Calculated properties

LAK on r2SCAN geometries predicts that a Ga atom (bonded to 4 O; 3.49 Å from the defect) at an O vacancy (charge +2; the missing O was bonded to 2 In and 2 Zn; nearest metals In at 2.4 Å, Zn at 2.4 Å, In at 2.4 Å, Zn at 2.5 Å and Zn at 3.2 Å) in amorphous InGaZnO4 (cooled at 270 K/ps) (remark: such values missed their lab check; a learned potential made the glass) has a ⁷¹Ga C_Q of 21.7 MHz.